Formula; Symmetry; Case; Functional; Remark; Result
ordered PbMg0.5Zn0.5S2; Pm; fixed Pb2MgZnSe4 cell; HSE06; doubtful: a control may not isolate what it is meant to, or may not be quite as described; calculated E_gap 2.82 eV
theta-Al2O3; C2/m; -; r2SCAN; -; CBM effective mass 0.39 m₀
Ni5Cu; P-6m2; under biaxial strain of +0.75% in the (0001) plane; PBEsol; -; strain component in the direction normal to (0001) -0.525 %
InBiS2; R-3m; -; WC; -; bulk modulus B 63 GPa